GdLuCu2Si2 (P-3m1, #164), (1,1) superlattice; r2SCAN; density of electronic states g(E) within roughly 0.4 eV on either side of the Fermi level 0.337 states/eV per atom; spin polarisation in the vicinity of the Fermi level 28.91 %; largest atomic spin magnetic moment 6.845 μB
Pt2Pd2Fe3Co3 (Pmn21), 2 + 2 superlattice; PBEsol; density of electronic states g(E) within roughly 0.4 eV on either side of the Fermi level 0.991 states/eV per atom; spin polarisation in the vicinity of the Fermi level -43.95 %; largest atomic spin magnetic moment 2.871 μB
LaYRh2In4 (C2/m, #12), (2,2) superlattice; PBEsol; density of electronic states g(E) within roughly 0.4 eV on either side of the Fermi level 0.515 states/eV per atom
TiCo2Pt (P4/mmm); PBEsol+SOC; density of electronic states g(E) within roughly 0.4 eV on either side of the Fermi level 1.015 states/eV per atom; largest atomic spin magnetic moment 0.848 μB; largest orbital moment magnitude on any atom 0.049 μB
PdPtAuZn (P4/mmm), 1 + 1 superlattice; PBEsol; density of electronic states g(E) within roughly 0.4 eV on either side of the Fermi level 0.673 states/eV per atom; shear modulus (VRH average) 50.03 GPa; E_VRH 138.2 GPa; elastic stiffness c11 228.6 GPa; elastic stiffness c12 172.0 GPa; elastic stiffness c13 179.7 GPa
YZn2Al2 (P4/nmm, #129); PBEsol; density of electronic states g(E) within roughly 0.4 eV on either side of the Fermi level 0.265 states/eV per atom
TiS (P6_3/mmc, #194); r2SCAN+rVV10; density of electronic states g(E) within roughly 0.4 eV on either side of the Fermi level 0.583 states/eV per atom
ordered Hf0.5Zr0.5TaGe (I4mm, #107); LDA; density of electronic states g(E) within roughly 0.4 eV on either side of the Fermi level 0.501 states/eV per atom